1. LiAgSe (F-43m): rSCAN energy of formation -0.74 eV per atom
2. MgSnSe3 (R-3): DFT-PBEsol energy of formation -0.65 eV per atom
3. Hf2Co4AgAu (I4/mmm): MS-B86bl energy of formation -0.23 eV per atom
4. BaSr2Sc4O9 (R-3m): hybrid DFT (HSE06) energy of formation -3.36 eV per atom
5. Ti6Al2P (P-62m): hybrid DFT (HSE06) (remark: doubtful: it includes the strain energy of another functional's geometry) energy of formation -0.63 eV per atom
6. SrCa2LaNi (P4/mmm): PET-OMat-S (machine-learned potential) energy of formation -0.09 eV per atom
7. LuHTeSe (Pm): rVV10 energy of formation -0.85 eV per atom
8. D022 TaNi3 (I4/mmm): MACE-MPA-0 (machine-learned potential) energy of formation -0.36 eV per atom
9. Y3Cu2 (Cmmm): hybrid DFT (HSE06) energy of formation -0.18 eV per atom
10. LiSeS7 (Cm): vdW-DF2 energy of formation -0.35 eV per atom
11. MgPb4Se5 (R3m): DFT-PBEsol energy of formation -0.47 eV per atom
12. BaSe3 (Aea2): DFT-PBEsol energy of formation -1.01 eV per atom
13. Ge7S5Se2 (R-3m): PET-OMAD-S (machine-learned potential) energy of formation -0.27 eV per atom
14. CsRb3Au2HCl (Pm): DFT-PBEsol energy of formation -0.56 eV per atom
15. La3YP4 (Pm-3m): vdW-DF-C09 (remark: doubtful: it includes the strain energy of another functional's geometry) energy of formation -1.59 eV per atom
16. Cu10AgAu (C2/m): N12 energy of formation 0.01 eV per atom